DFT results

| Crystal | Space group | Method | Magnetic moment [μ_B/atom] |
|---|---|---|---|
| SrAs2P | C2/m | r²SCAN | 0.00 |
| HfZr3 | P63/mmc | r²SCAN | 0.00 |
| Ca5Hg3 | I4/mcm | r²SCAN | 0.00 |
| BaSiS3 | P21/c | r²SCAN+rVV10 | 0.00 |